N12-SX predicts that the (010) surface of Al2Si2O7 (P21/c) (9.3 Å film) has an ionization energy of 9.0 eV.
DFT-PBEsol predicts that the (100) face of orthorhombic SrInP (Pnma, no. 62) (thickness t = 3.7 Å) has an ionization energy of 3.7 eV.
PBEsol+D3(BJ) predicts that the (010) surface of InGaAl2P2Sb2 (Cm) (10.4 Å film) has an electron affinity of 3.8 eV.
DFT-HSE06 predicts that a Sb dopant on a Cu site (site 2 of 2) in orthorhombic BaCu3O4 (Cmmm, no. 65) (1 of 12 replaced) (remark: doubtful) has a net spin moment of the cell of 3.998 μB and a largest spin moment on one atom of 0.658 μB.
DFT (LDA) gives a film, in (110) orientation, of MgZrZn2 (film thickness ~12 Å) a work function of 3.9 eV.
DFT-PBEsol predicts that Tl substituting for Pb in CsPbCl2Br (Cmmm) (1 in 6) has a substitution energy of 1.2 eV.
DFT (LDA) predicts that cubic Hf4Ir3RhAs4 (P-43m, no. 215) has a volume of 18 Å³/atom.
DFT-PBEsol predicts that the (010) surface of Au8CuGe2 (C2/m) (16.0 Å film) has a calculated band gap of 0.0 eV.
HSE12s gives monoclinic W7Mo5 (C2/m, no. 12) a density of states within about 0.4 eV of the Fermi level of 0.387 states/eV per atom.
DFT-PBEsol gives an In dopant on a Zn site in hexagonal CaZn2Ga3 (P6/mmm, no. 191) (1 of 12 replaced) a density of states within about 0.4 eV of the Fermi level of 0.360 states/eV per atom.
DFT-r2SCAN predicts that a Sn dopant on a Ga site (4-fold site) in orthorhombic Sr2Pt4Ga3Bi (C222, no. 21) (1 of 9 replaced) has a density of states within about 0.4 eV of the Fermi level of 0.401 states/eV per atom.
rev-vdW-DF2 predicts that monoclinic Al2Ga6TeS5Se2 (Cm, no. 8) has an energy of mixing from AlGa3Te3Se and AlGa3S3Se in the P3m1 structure of 14.74 meV/atom.
MACE-MPA-0 (machine-learned potential) gives monoclinic Zr3ScFeCo3 (C2/c, no. 15) a volume of 16 Å³/atom.
vdW-DF gives a neutral Sn antisite on the Pt site in trigonal Sn3Pt2S10 (P-3m1, no. 164) (pure-element reservoirs, 45-atom supercell) (remark: doubtful: it includes the strain energy of another functional's geometry) a defect formation energy of -0.1 eV.
rev-vdW-DF2 predicts that a neutral Cu antisite on the Al site (site 4 of 4) in tetragonal CuAl7 (P4/mmm, no. 123) (in the aluminum-rich limit, using a cell of 32 atoms) (remark: doubtful: it includes the strain energy of another functional's geometry) has a defect formation energy of -0.2 eV.
SevenNet-l3i5 (machine-learned potential) gives trigonal Ba3TaNbTiO9 (P3m1, no. 156) a shear modulus (Hill average) of 78.18 GPa, a Young's modulus (Hill average) of 200.1 GPa, a highest zone-centre vibration of the computed cell of 642.7 cm⁻¹, an energy of mixing from Ba3Ta2TiO9 and Ba3Nb2TiO9 in the P-3m1 structure of -5.237 meV/atom, a Poisson's ratio (Hill average) of 0.280 and a longitudinal speed of sound in a polycrystal of 6.057 km/s.